First-principles data

With B3LYP-D4/C-PCM with no outer waters, we obtain for AsO3(OH)²⁻ (aq) (tetrahedral coordination, spin singlet) an O–H bond length of the H with the most positive partial charge of 0.972 Å, a zero-point energy correction of 56.1 kJ mol⁻¹ and a CN(As) of 4.